DFT results

| Formula | Space group | Method | Remark | Result |
|---|---|---|---|---|
| FeSbF6 | R-3, no. 148 | r2SCAN+U | - | site magnetic moment (max.) 4.08 μB; magnetisation μ_0M 0.00 T; energy gain of the FM state over the most stable alternative spin configuration -14.8 meV per magnetic atom |
| Cs2CoBrF3 | P-3m1, no. 164 | r²SCAN | - | site magnetic moment (max.) 2.44 μB; magnetisation μ_0M 0.00 T; energy gain of the FM state over the most stable alternative spin configuration -1 meV per magnetic atom |
| EuMg(CO3)2 | R-3c, no. 167 | r²SCAN | the magnetic order is undecided | site magnetic moment (max.) 6.79 μB; magnetisation μ_0M 0.71 T; energy gain of the FM state over the most stable alternative spin configuration 0.0 meV per magnetic atom |
| KCrSCl2 | P4/mmm, no. 123 | r2SCAN+rVV10 | - | site magnetic moment (max.) 2.91 μB; magnetisation μ_0M 0.31 T; unsigned degree of spin polarisation at E_F 100 %; energy gain of the FM state over the most stable alternative spin configuration 78 meV per magnetic atom |